{"compound": "amorphous Al2O3 with 7.2 OH per nm²", "system": "surface Al atom (bonded to 5 O, and to N of the adsorbate; 1.9 Å below the adsorbate-free surface's top heavy atom) beside intact adsorbed imidazole, coverage 0.90 per nm²", "method": "r2SCAN ΔSCF on r2SCAN+rVV10 geometries", "remark": "one small patch, and a learned potential made the glass; the surface is metastable, as it has a lower form; its calibration, in a metal, may not carry over", "E_B(Al 2p3/2) (adsorbate-free surface E_vac = 0, calibrated to one experimental line) [eV]": 79.66}